{"compound": "half-Heusler TiCoAs", "system": "shear strain of +3% between the [001] and [110] directions", "method": "r2SCAN", "calculated E_gap [eV]": 1.33}